First-principles data

With HSE06, we obtain for monoclinic Hg2MgSe2Te8Zn7 [Cm, no. 8] (remark: doubtful: it includes the strain energy of another functional's geometry) a HgZn4SeTe4–HgMg4SeTe4 mixing energy (R3m endmembers as reference) of -12.67 meV/atom.